DFT (LDA) gives a (100)-oriented film of CaBi2F8 (roughly 8 angstroms thick, using the ordered phase's crystallographic axes) an ionization potential of 8.75 eV.